Computed values

B2GP-PLYP-D3(BJ)//ωB97X-D3(BJ) predicts that the gas-phase dissociative ionization e⁻ + ZrCp(NH2)3 → ZrCp(NH2)2⁺ + NH2 + 2 e⁻ (remark: not checked against measurements) has a reaction threshold energy from thermochemistry at 0 K of 9.62 eV.
CCSD(T)//ωB97X-D3(BJ) predicts that the gas-phase dissociative electron attachment e⁻ + AlH2(NEt2) → AlH2⁻ + NEt2 (remark: not checked against measurements) has a reaction threshold energy from thermochemistry at 0 K of 2.96 eV.
ωB97M-V//ωB97X-D3(BJ) predicts that the gas-phase dissociative electron attachment e⁻ + Zr(CH2SiMe3)Cl3 → ZrCl3 + CH2SiMe3⁻ (remark: not checked against measurements) has a reaction threshold energy from thermochemistry at 0 K of 2.30 eV.
B2GP-PLYP-D3(BJ)//ωB97X-D3(BJ) predicts that the gas-phase dissociative ionization e⁻ + GaCl2(AsH3) → GaCl(AsH3) + Cl⁺ + 2 e⁻ (remark: not checked against measurements) has a reaction threshold energy from thermochemistry at 0 K of 15.14 eV.
ωB97M-V//ωB97X-D3(BJ) gives ion-pair production in the gas phase (e + WOF → WF⁺ + O⁻ + e) (remark: not checked against measurements) a reaction threshold energy from thermochemistry at 0 K of 14.13 eV.
r²SCAN-D4//ωB97X-D3(BJ) predicts that the gas-phase dissociative ionization e⁻ + Mg(tBu)Cl → MgCl⁺ + tBu + 2 e⁻ (remark: not checked against measurements) has a reaction threshold energy from thermochemistry at 0 K of 9.47 eV.
ωB97M-V//ωB97X-D3(BJ) gives the ZnCl(OH2) + Cl⁺ + 2e⁻ channel in the electron ionization of gas-phase ZnCl2(OH2) (remark: not checked against measurements) a reaction threshold energy from thermochemistry at 0 K of 17.57 eV.
PBE0-D3(BJ)//ωB97X-D3(BJ) gives the gas-phase dissociative electron attachment e⁻ + MoFCl4 → MoFCl3⁻ + Cl (remark: not checked against measurements) a reaction threshold energy from thermochemistry at 0 K of -0.46 eV.